* monoclinic ZrO2 (space group P2_1/c), defect pair of Ge substituting for Zr and C substituting for O, charge -1, spin 1/2, on the O site with 4 Zr at a mean 2.21 Å, about C1 symmetry, nucleus: O with 3 Zr at 2.05 to 2.17 Å, 3.09 Å from the atom with the most spin: HSE06 hybrid DFT (remark: this charge is never the stable one) ¹⁷O Fermi contact term -6.55 MHz, anisotropic ¹⁷O hyperfine coupling constant b (A∥ = a + 2b) -3.30 MHz, ¹⁷O C_Q -0.73 MHz, η_EFG 0.30, integrated spin magnetization in the atom's Voronoi volume 0.024 electrons, s-projected spin magnetization within the atom's PAW sphere 0.001 electrons
* HfO2 (space group Pca2_1), defect pair of Zr substituting for Hf and Zr substituting for Hf, charge -1, spin 1/2, about C1 symmetry, nucleus: O with 2 Hf at 2.11 to 2.12 Å and 2 Zr at 2.20 to 2.26 Å, 2.2 Å from the atom with the most spin: DD-PBE0 on HSE06 geometries (remark: the electron may be partly the host's own) ¹⁷O Fermi contact term -5.62 MHz, anisotropic ¹⁷O hyperfine coupling constant b (A∥ = a + 2b) -6.10 MHz, ¹⁷O C_Q 1.23 MHz, integrated spin magnetization in the atom's Voronoi volume 0.077 electrons
* alpha-Al2O3, defect pair of Zr substituting for Al and Ga substituting for Al, charge 0, spin 1/2, about C1 symmetry, nucleus: O with 3 Al at 1.82 to 1.94 Å and 1 Zr at 2.09 Å, 2.09 Å from the atom with the most spin: HSE06 hybrid DFT (remark: this charge is never the stable one) ¹⁷O Fermi contact term 0.28 MHz, anisotropic ¹⁷O hyperfine coupling constant b (A∥ = a + 2b) -5.18 MHz, ¹⁷O C_Q -2.71 MHz, η_EFG 0.80, integrated spin magnetization in the atom's Voronoi volume 0.061 electrons, net p-electron spin within the atom's projector augmented-wave sphere 0.013 electrons
* HfZrO4 (space group Pc), defect pair of N substituting for O and Ga substituting for Hf, polar orthorhombic phase, Hf and Zr in alternate (001) planes, charge +1, spin 1/2, on the O site with 2 Hf and 1 Zr at a mean 2.11 Å, about C1 symmetry, nucleus: O with 1 N at 1.38 Å, 1 Hf at 2.14 Å and 1 Zr at 2.31 Å, 1.38 Å from the atom with the most spin: HSE06 hybrid DFT ¹⁷O Fermi contact term -10.2 MHz, anisotropic ¹⁷O hyperfine coupling constant b (A∥ = a + 2b) -23.0 MHz, ¹⁷O C_Q -11.9 MHz, η_EFG 0.67, integrated spin magnetization in the atom's Voronoi volume 0.123 electrons, s-projected spin magnetization within the atom's PAW sphere 0.002 electrons